Simulation summary

We ran r²SCAN on r²SCAN+rVV10 geometries on a free-standing (101) film of 6 cation layers cut from polar orthorhombic (Pca21) Hf0.5Zr0.5O2 (polar axis c, Hf and Zr in alternate planes, bare) (remark: not checked against measurements; it may have no barrier to the lower form; only metastable) and found that its vacuum level difference between the polar faces (positive minus negative) is -0.90 eV.
We ran PBEsol on r²SCAN+rVV10 geometries on an unsupported w-ZnO(0001) film (P6_3mc, 6 cation layers) ((2×2) cell, OH⁻(ads) on the (+) face, H⁺(ads) on the (−) face, 3 of each per 36 Å²) (remark: not checked against measurements; unsure, as the film's gap is nearly or fully closed in r2SCAN+rVV10; sensitive to the arrangement of H) and found that its vacuum level difference between the polar faces (positive minus negative) is 2.07 eV.